First-principles data

compound & system & theory & average O–Si bond length (2 bonds of the defect O, 64-site supercell, single k-point) [Å] & average N–Si bond length (2 bonds of the defect N, 64-site supercell, single k-point) [Å] & total spin magnetic moment [Bohr magnetons] \\
\hline
diamond cubic Si & N_Si–Oᵢ complex, charge state +1, Cs symmetry & r2SCAN meta-GGA & 1.625 & 1.946 & 0 \\